DFT results

monoclinic HfO₂ [P2₁/c, no. 14] was studied in PBEsol, where its ΔEf equals -3.56 eV/atom. Measurements on HfO2 (P21/c) find a formation enthalpy of -3.9547 eV/atom (monoclinic, 298 K). D023-ZrGa3 [I4/mmm] was studied in PBE, where its B0 equals 96 GPa. Within r2SCAN, LiCuO2 [P42/mmc] is found to have a mean atomic volume of 9.8 Å³ per atom. La3Ga [Pm-3m] was studied in r2SCAN, where its density equals 6.73 g/cm^3, its formation energy with respect to competing phases equals 64 meV/atom, its cohesive energy (E_coh) equals 3.97 eV/atom and its density of states at the Fermi level equals 1.44 per eV per atom.